Task: estimate the HSE06 result for a vacancy of In next to interstitial H in InGaZnO4 in P2/m (Ga and Zn ordered in rows, charge -1, spin 1/2, on the In site with 6 O at a mean 2.19 Å, about Cs symmetry, nucleus: In with 6 O at 2.12 to 2.27 Å, 3.99 Å from the atom with the most spin, mean of 2 alike) (remark: the isotropic part lacks core polarization).
Answer: principal ¹¹⁵In hyperfine coupling constant of smallest magnitude -2.80 MHz, indium-115 hyperfine tensor eigenvalue with the second-largest absolute value -3.50 MHz and A(¹¹⁵In) principal value (largest in magnitude) -3.59 MHz

Task: estimate the HSE06 result for the point defect Cr_In in bixbyite indium oxide (charge +1, spin 1, on the In site with 6 O at a mean 2.19 Å, about C2 symmetry, nucleus: In with 6 O at 2.16 to 2.30 Å, 3.79 Å from the atom with the most spin, mean of 2 alike) (remark: the isotropic part lacks core polarization).
Answer: principal ¹¹⁵In hyperfine coupling constant of smallest magnitude 9.87 MHz, indium-115 hyperfine tensor eigenvalue with the second-largest absolute value 10.0 MHz and A(¹¹⁵In) principal value (largest in magnitude) 11.3 MHz

Q: What does HSE06 give for the point defect Pᵢ in indium phosphide (InP) (charge +2, spin 1/2, about C3v symmetry, nucleus: In with 4 P at 2.55 to 2.57 Å, 5.76 Å from the atom with the most spin) (remark: this charge is never the stable one; the isotropic part lacks core polarization)?
A: The principal ¹¹⁵In hyperfine coupling constant of smallest magnitude is 24.2 MHz, the indium-115 hyperfine tensor eigenvalue with the second-largest absolute value is 24.2 MHz and the A(¹¹⁵In) principal value (largest in magnitude) is 41.9 MHz.